[r²SCAN] CoMnCrSi (space group F-43m, no. 216): site magnetic moment (max.) = 3.22 μB, spontaneous magnetization = 0.50 T, magnitude of the spin polarisation of the Fermi-level density of states = 100 %
[r²SCAN] MnCuKS3 (space group Cmcm, no. 63): site magnetic moment (max.) = 3.46 μB, spontaneous magnetization = 0.30 T, magnitude of the spin polarisation of the Fermi-level density of states = 73 %, energy by which FM order is favored over the best competing order = 2 meV per magnetic atom
[r²SCAN] Tc2NiO8 (space group C2/c, no. 15): site magnetic moment (max.) = 1.64 μB, spontaneous magnetization = 0.00 T, energy by which FM order is favored over the best competing order = -1 meV per magnetic atom
[r²SCAN] Ni2Co3Ca (space group P6/mmm, no. 191): site magnetic moment (max.) = 1.93 μB, spontaneous magnetization = 0.88 T, magnitude of the spin polarisation of the Fermi-level density of states = 68 %, energy by which FM order is favored over the best competing order = 62 meV per magnetic atom
[r2SCAN+U] Cs3NiO6 (space group P-1, no. 2) (remark: the magnetic order is undecided): site magnetic moment (max.) = 0.77 μB, spontaneous magnetization = 0.15 T, energy by which FM order is favored over the best competing order = 0.0 meV per magnetic atom
[r2SCAN+U+rVV10] MoMnTeO6 (space group P21212, no. 18): site magnetic moment (max.) = 4.20 μB, spontaneous magnetization = 0.00 T, energy by which FM order is favored over the best competing order = -10 meV per magnetic atom
[r²SCAN] PbCu6O8 (space group Fm-3m): site magnetic moment (max.) = 0.55 μB, spontaneous magnetization = 0.00 T, energy by which FM order is favored over the best competing order = -79 meV per magnetic atom
[GGA-PBE] MnCuCs2Cl6 (space group I4/mmm, no. 139): site magnetic moment (max.) = 3.59 μB, spontaneous magnetization = 0.16 T, energy by which FM order is favored over the best competing order = 7 meV per magnetic atom